Task: estimate the LDA on r²SCAN+rVV10 geometries result for Sr_Al at the 180° (11-20) domain wall in wurtzite AlN (armchair inversion domain boundary, charge state -1, one defect per 107 Å² of wall area) (remark: not checked against measurements; a deeper place may be missing; uncorrected for its images' field, which can attract the wall).
Answer: Eb to the domain wall (positive if attractive) 0.052 eV

Q: What does LC-ωPBE-D3(BJ)/SMD//B3LYP-D4 give for the aqueous cleavage of the Si-C bond of Si(OH)3-CH2SiH3 (a cluster model of SiC or SiCO) by HF2⁻ (3 further explicit waters, etchant at 1 mol/L, associative path) (remark: this method missed its lab check)?
A: The Gibbs free energy of association of the separated reactants into the reactant complex at 25 °C is 20.6 kJ/mol, the ΔG‡(TS1) vs. separated reactants (Si–F formation, 25 °C) is 68.1 kJ/mol, the Gibbs free energy change for forming the intermediate adduct from the separated reactants at 25 °C is 42.4 kJ/mol, the ΔG(25 °C) for separated reactants → TS2 (3 H transfers accompanying Si–C cleavage) is 160.6 kJ/mol and the G(product complex) − G(separated reactants) at 25 °C is -73.9 kJ/mol.

Q: What does RPBE//rev-vdW-DF2 give for the reaction C2H6* → C2H5* + H* on Si-terminated tetragonal MoSi2(112)?
A: The transition-state energy referenced to the vapor-phase reactant is 1.65 eV.

Task: estimate the ωB97M-V//ωB97X-D3(BJ) result for gaseous BiCl3 (name: bismuth trichloride).
Answer: weight of Bi-centered 6p orbitals in the relaxed anion's excess-electron orbital 77 %, weight of Cl-centered 3p orbitals in the relaxed anion's excess-electron orbital 20 % and rms radius of the anion orbital holding the extra electron after geometry relaxation 2.0 angstrom

Q: What does B2GP-PLYP-D3(BJ)//ωB97X-D3(BJ) give for the gas-phase dissociative ionization e⁻ + Ru(O)H2 → Ru(O)H + H⁺ + 2 e⁻ (remark: not checked against measurements)?
A: The 0 K thermochemical threshold energy is 16.30 eV.

Task: estimate the HSE06 on r²SCAN geometries result for an O atom (bonded to 2 In and 2 Zn; 3.76 Å from the defect) at interstitial H (charge -1; as a hydroxyl; nearest metals Zn at 2.5 Å, Zn at 2.5 Å, In at 2.5 Å, Zn at 2.6 Å and Zn at 2.8 Å) in amorphous In-Zn oxide (In:Zn = 1:2) (remark: such values missed their lab check; a learned potential made the glass; metals trap two of the electrons, and in HSE06 such forms are almost never as stable as charge +1).
Answer: ¹⁷O C_Q 2.90 MHz

Task: estimate the r²SCAN-D4//ωB97X-D3(BJ) result for the gas-phase dissociation Mo(CO)(PH3) → Mo(PH3) + CO (remark: not checked against measurements; a ground state's spin is unsure; a species has a lower, rearranged form; the neutral has a lower form).
Answer: 0 K bond dissociation energy 1.59 eV

Task: estimate the LDA result for Si-doped wurtzite AlN with Si on 12.5% of cation sites and charge-compensating vacancies on 4.17% of cation sites (zero external stress, random alloy modelled by one Al40Si6N48 SQS, no domain walls) (remark: not checked against measurements).
Answer: elastic stiffness C11 376 GPa, elastic stiffness C12 134 GPa, elastic stiffness C13 105 GPa, elastic stiffness C33 346 GPa and elastic stiffness C44 110 GPa

Q: What does LDA give for B1 MgO with 4 substitutional Be on the Mg sublattice per 16-formula-unit supercell (one special quasirandom structure, (111) epitaxial film, biaxial misfit strain +2%, P1) (remark: not checked against measurements; for one orientation of the dopants)?
A: The elastic strain energy relative to the stress-free state is 13.9 meV per formula unit and the mean of the two in-plane principal stresses (tension taken as positive) is 6.1 GPa.

Q: What does r2SCAN give for the CsCl-type RhAl(110) / 4 atomic planes of rock-salt TiN(001) / CsCl-type RhAl(110) junction (bottom-up layer order, 7:10:7 surface meshes in the common cell, largest strain 1%, in-plane misorientation of close-packed rows 9° between layers 1 and 2 and 9° between layers 2 and 3) (remark: an idealized interface)?
A: The interface distance d_int between TiN and the bottom RhAl is 2.51 angstrom, the d_min(Al-N) between the bottom RhAl and the TiN is 2.11 angstrom, the d_min(Al-Ti) between the bottom RhAl and the TiN is 2.86 angstrom, the d_min(Rh-N) between the bottom RhAl and the TiN is 2.24 angstrom and the d_min(Rh-Ti) between the bottom RhAl and the TiN is 2.45 angstrom.

Task: estimate the HSE06 result for an As_Cu center in cuprite (dicopper oxide).
Answer: dNN(As–O) at q = -2 1.78 angstrom and displacement of As from the lattice site in charge state -2 0.85 angstrom

Task: estimate the r²SCAN+rVV10//rev-vdW-DF2 result for the (101) surface of NiSi [Pnma] (outer planes as cut: Si/Ni/Ni/Ni2 at depths of 0.0/0.1/0.2/1.6 Å, axes: 5.2 × 3.4 × 5.6 Å) (remark: not checked against measurements).
Answer: work function φ 4.65 eV
As measured, NiSi (Pnma) has a work function of 4.82 eV.